Simulation summary

Compound	Symmetry	Case	Method	Remark	Result
HgAs₂ (11-20) surface	P-3m1	11.1 Å slab	PBEsol	doubtful	E_vac − E_F 4.40 eV
Cu₃Ni₂Y₂ (100) surface	C2/m	13.2 Å slab	r2SCAN+rVV10	-	E_vac − E_F 3.20 eV
BaBOF₃	P2₁/c	chlorine atom occupying a fluorine lattice site (site 1 of 3), 1 of 24 replaced	r2SCAN+rVV10	doubtful: the cell isn't fully relaxed	energy of substitution 3.08 eV
BaPd2Au	R-3m	(11-20) surface, 4.6 Å film	r²SCAN	-	E_vac − E_F 3.79 eV
Pt₆CrMn	P4/mmm	-	HSE06	-	net spin moment 1.08 Bohr magnetons per atom
SrO₆Br₂	Cc	sulfur atom occupying an oxygen lattice site (site 6 of 6), 1 of 24 replaced	r2SCAN+rVV10	doubtful: it includes the strain energy of another functional's geometry	energy of substitution 1.92 eV
Ta3NbFe4Co4Ga4	P-43m	-	PBEsol	-	formation energy referenced to the F-43m phases of NbFeCoGa and TaFeCoGa -0.066 meV per atom
Ga₄Cu₄Ca₃	I-43m	platinum atom occupying a copper lattice site, 1 of 16 replaced	HSE06	-	average DOS within approximately ±0.4 eV of the Fermi level 0.374 states/eV per atom
Heusler NbCo2Al	Fm-3m	neutral Nb-on-Co antisite, 32-atom cell	PBEsol	doubtful	spin polarization near the Fermi level 10.24 %
SbAs₃Ag₄Se₈	R-3m	-	HSE06	doubtful: it includes the strain energy of another functional's geometry	heat of formation -0.09 eV/atom
PtSn₂TiS₈	P2/m	neutral interstitial hydrogen, 24-site supercell	LDA	doubtful: it relaxed to a cell whose proportions differ from the given one's by over 8%	average DOS within approximately ±0.4 eV of the Fermi level 0.181 states/eV per atom
AlGa₂BAs₄ (010) surface	Cm	9.6 Å slab	HSE06	-	IP 5.41 eV